Q: What does PBE give for Pb3WO5BrCl (Cmcm, No. 63)?
A: The mean electron effective mass is 1.70 electron masses.

Task: estimate the rVV10 result for GaSBr (Pmmn) (remark: doubtful).
Answer: mean electron effective mass 0.64 electron masses

Q: What does r²SCAN give for GeSi2N4 (Pm, No. 6)?
A: The mean electron effective mass is 0.40 electron masses.

Task: estimate the PBE result for Cd4Al6O12S (I-43m, No. 217) (-3% uniaxial strain along [111]).
Answer: mean electron effective mass 0.38 electron masses

Task: estimate the PBE+D2 result for Sn2OH2 (C2/m).
Answer: mean electron effective mass 0.70 electron masses

As measured, Si3N4 (amorphous) has an electron mass of 0.5 m_e (film, approximate value).
Task: estimate the PBEsol result for β-Si3N4 (P63/m) (+3% biaxial strain in the (11-20) plane).
Answer: mean electron effective mass 0.50 electron masses

Task: estimate the PBEsol result for Mg2Pb3S4Se (Imm2, No. 44) (+3% biaxial strain in the (001) plane).
Answer: mean electron effective mass 0.22 electron masses

Q: What does LDA give for TiSiO4 (Cmmm, No. 65) (-0.5% biaxial strain in the (001) plane)?
A: The mean electron effective mass is 0.82 electron masses.

Q: What does PBEsol give for cubic K2SnBr6 (Fm-3m, No. 225) (+0.8% biaxial strain in the (001) plane)?
A: The mean electron effective mass is 0.29 electron masses.

Q: What does PBE+D3 give for Li2MgSi2O6 (R-3, No. 148) (at 12 GPa)?
A: The mean electron effective mass is 0.52 electron masses.

Q: What does rev-vdW-DF2 give for B3N2P (Cm, No. 8)?
A: The mean electron effective mass is 0.41 electron masses.

Q: What does GLLB-SC give for Cs2LiBiBr6 (Fm-3m, No. 225) (+1% uniaxial strain along [111]) (remark: doubtful)?
A: The mean electron effective mass is 0.56 electron masses.

Task: estimate the PBEsol result for AlInGa2O6 (R3).
Answer: mean electron effective mass 0.25 electron masses

Task: estimate the PBE result for KCuSeO6 (P312, No. 149) (at 12 GPa) (remark: doubtful).
Answer: mean electron effective mass 2.63 electron masses

Task: estimate the PBE result for LaYLu2O6 (Pm, No. 6) (-2% uniaxial strain along [100]).
Answer: mean electron effective mass 0.59 electron masses

Task: estimate the r²SCAN result for Li5PS4Cl2 (Amm2, No. 38) (+1% biaxial strain in the (001) plane).
Answer: mean electron effective mass 1.20 electron masses

Q: What does PBE give for Hf3SnO8 (Amm2)?
A: The mean electron effective mass is 0.54 electron masses.

Q: What does PBEsol give for Ge3Si3N8 (P-6, No. 174)?
A: The mean electron effective mass is 0.36 electron masses.

Task: estimate the LDA result for a 2D sheet of PbSe (-0.5% uniaxial strain in its plane, at right angles to a shortest lattice vector).
Answer: mean electron effective mass 0.11 electron masses

Q: What does PBE give for K3AgCr2O8 (P-3m1, No. 164) (+2.25% shear strain between [0001] and [1-100]) (remark: doubtful: the cell may not be fully relaxed)?
A: The mean electron effective mass is 2.86 electron masses.

Task: estimate the PBE result for Ba2TiSnO6 (P4/mmm, No. 123) (remark: doubtful).
Answer: mean electron effective mass 0.42 electron masses

Task: estimate the PBEsol result for baddeleyite-type NbNO (P21/c, No. 14).
Answer: mean electron effective mass 0.95 electron masses

Q: What does GFN1-xTB (tight binding) give for SnSi3Ge4 (P-4m2, No. 115) (remark: doubtful: the gap is so narrow that the bands may be inverted)?
A: The mean electron effective mass is 0.28 electron masses.

Task: estimate the revPBE result for matlockite-type SrFCl (P4/nmm, No. 129).
Answer: mean electron effective mass 0.57 electron masses